We ran harmonic transition-state theory on RPBE//rev-vdW-DF2 on CNC(CH3)NC* + O* → CNC(CH2)NC* + OH* on Ru(0001) and found that its log10 of the forward rate constant in s⁻¹ (200 °C, per site at unit coverages) is -6.6, its log10 of the forward rate constant in s⁻¹ (300 °C, per site at unit coverages) is -3.4, its log10 of the forward rate constant in s⁻¹ (400 °C, per site at unit coverages) is -1.2 and its log10 of the backward rate constant in s⁻¹ (300 °C, per site at unit coverages) is 9.6.